First-principles data

crystal	space group	case	theory	E_strained − E_unstrained [meV atom⁻¹]	average in-plane stress (tensile positive) [GPa]
aluminium diboride	P6/mmm	(101̄0) biaxial strain, ε∥ = +2.25%, ε⊥ = 0	PBEsol	12.12	9.716
ScGaO₃	C2/m	under biaxial strain of -2.4% in the (010) plane	PET-OMat-S (machine-learned potential)	12.26	-6.812